{"compound": "Nb2Co3Cu", "space_group": "R-3m", "system": "neutral Nb vacancy (V_{Nb}), 24-atom simulation cell", "method": "PBEsol", "D(E) averaged from about 0.4 eV below to about 0.4 eV above EF [states/eV per atom]": 1.310, "near-EF spin polarization [%]": -1.49, "total magnetic moment per cell [μ_B]": 0.895, "largest atomic spin magnetic moment [μ_B]": 0.460}
{"compound": "BaRh2GaAs", "space_group": "I4mm", "system": "Al replacing Ga (Al_{Ga}), 1 out of 5", "method": "HSE06", "D(E) averaged from about 0.4 eV below to about 0.4 eV above EF [states/eV per atom]": 0.236}
{"compound": "HfWZn4", "space_group": "F-43m", "system": "neutral antisite Hf on the Zn sublattice (Hf_{Zn}), 24-atom simulation cell", "method": "r2SCAN", "D(E) averaged from about 0.4 eV below to about 0.4 eV above EF [states/eV per atom]": 0.536}
{"compound": "Hf2CoNi3Si4", "space_group": "P-4m2", "system": "Bi replacing Si (Bi_{Si}) (next to 2 Co, 2 Ni and 1 Si), with 25% bismuth", "method": "HSE06", "D(E) averaged from about 0.4 eV below to about 0.4 eV above EF [states/eV per atom]": 0.309, "near-EF spin polarization [%]": -10.56, "total magnetic moment per cell [μ_B]": 1.571, "largest atomic spin magnetic moment [μ_B]": 1.605}
{"compound": "BaSrAg2Zn2", "space_group": "P-3m1", "system": "neutral Ag vacancy (V_{Ag}), 24-atom simulation cell", "method": "HSE12s", "D(E) averaged from about 0.4 eV below to about 0.4 eV above EF [states/eV per atom]": 0.606}
{"compound": "Zr4N5", "space_group": "C2/m", "method": "r2SCAN+SOC", "D(E) averaged from about 0.4 eV below to about 0.4 eV above EF [states/eV per atom]": 0.202}
{"compound": "PdNiAuIn2", "space_group": "P3m1", "system": "neutral antisite Au on the Ni sublattice (Au_{Ni}) (next to 1 Au, 7 In and 3 Ni), 30-atom simulation cell", "method": "r2SCAN", "D(E) averaged from about 0.4 eV below to about 0.4 eV above EF [states/eV per atom]": 0.414}
{"compound": "SrRuO3", "space_group": "Imma", "method": "MGGAC", "D(E) averaged from about 0.4 eV below to about 0.4 eV above EF [states/eV per atom]": 0.272, "near-EF spin polarization [%]": -97.11, "largest atomic spin magnetic moment [μ_B]": 1.442, "experimental value": "SrRuO3 (perovskite, Pnma): ordered moment = 1.4 μB (for Ru, neutron diffraction)"}
{"compound": "V2AlN", "space_group": "R-3m", "method": "HSEsol", "D(E) averaged from about 0.4 eV below to about 0.4 eV above EF [states/eV per atom]": 0.646}
{"compound": "Sr2Pd3CuZn4", "space_group": "P-4m2", "system": "Au substituting for Zn (site 3 of 3), 25% Au", "method": "LDA (VWN)", "D(E) averaged from about 0.4 eV below to about 0.4 eV above EF [states/eV per atom]": 0.349}
{"compound": "Y2GaSi2", "space_group": "P4/mbm", "system": "neutral Si-on-Ga antisite, 30-atom cell", "method": "HSE06", "D(E) averaged from about 0.4 eV below to about 0.4 eV above EF [states/eV per atom]": 0.305}
{"compound": "Hf12Ta8Ga11Ge", "space_group": "Amm2", "method": "LDA", "D(E) averaged from about 0.4 eV below to about 0.4 eV above EF [states/eV per atom]": 0.521}
{"compound": "RuWO5", "space_group": "Amm2", "system": "S replacing O (S_{O}) (next to 2 Ru and 1 W), 1 out of 20", "method": "r2SCAN-L", "remark": "doubtful: the cells may differ in a second way, such as a distortion that only some of them made, so their differences needn't come from the stated change", "D(E) averaged from about 0.4 eV below to about 0.4 eV above EF [states/eV per atom]": 0.236}
{"compound": "La4RhO7", "space_group": "C2/m", "system": "neutral H interstitial (H_{i}), 36-atom simulation cell", "method": "PBEsol", "D(E) averaged from about 0.4 eV below to about 0.4 eV above EF [states/eV per atom]": 0.176}
{"compound": "TiIr3", "space_group": "P63/mmc", "method": "HSE06", "D(E) averaged from about 0.4 eV below to about 0.4 eV above EF [states/eV per atom]": 0.531}
{"compound": "Sr2Pt3NiAl4", "space_group": "C222", "method": "r2SCAN", "D(E) averaged from about 0.4 eV below to about 0.4 eV above EF [states/eV per atom]": 0.497}
{"compound": "NbMoWSSe5", "space_group": "Cm", "method": "GFN1-xTB (tight binding)", "D(E) averaged from about 0.4 eV below to about 0.4 eV above EF [states/eV per atom]": 0.526, "enthalpy of mixing ΔH_mix from the Cm end members NbMo2SSe5 and NbW2SSe5 [meV per atom]": -11.03}
{"compound": "Ba3Rh7B2", "space_group": "C2/m", "system": "neutral Rh vacancy (V_{Rh}) (6-fold site), 36-atom simulation cell", "method": "r2SCAN", "D(E) averaged from about 0.4 eV below to about 0.4 eV above EF [states/eV per atom]": 0.725}
{"compound": "ScHfZr2", "space_group": "P4/mmm", "method": "PBEsol", "D(E) averaged from about 0.4 eV below to about 0.4 eV above EF [states/eV per atom]": 1.383}
{"compound": "sudovikovite (PtSe2)", "system": "Ga replacing Pt (Ga_{Pt}), 1 out of 9", "method": "r2SCAN+rVV10", "D(E) averaged from about 0.4 eV below to about 0.4 eV above EF [states/eV per atom]": 0.201}
{"compound": "Mo3RuN4", "space_group": "P-6m2", "system": "Mn replacing Mo (Mn_{Mo}) (site 4 of 4), with 16.7% manganese", "method": "LDA", "D(E) averaged from about 0.4 eV below to about 0.4 eV above EF [states/eV per atom]": 0.601, "near-EF spin polarization [%]": 9.58, "total magnetic moment per cell [μ_B]": 2.084, "largest atomic spin magnetic moment [μ_B]": 1.995}
{"compound": "La2BiS", "space_group": "R-3m", "system": "Sr substituting for La, 1 in 14", "method": "HSE06", "D(E) averaged from about 0.4 eV below to about 0.4 eV above EF [states/eV per atom]": 0.357}
{"compound": "V3W", "space_group": "Immm", "method": "TM", "D(E) averaged from about 0.4 eV below to about 0.4 eV above EF [states/eV per atom]": 1.310}
{"compound": "Sc4GeAsTe2", "space_group": "P2/m", "system": "neutral Ge-on-Sc antisite (next to 1 As, 2 Ge and 3 Te), 32-atom cell", "method": "r2SCAN", "D(E) averaged from about 0.4 eV below to about 0.4 eV above EF [states/eV per atom]": 0.294}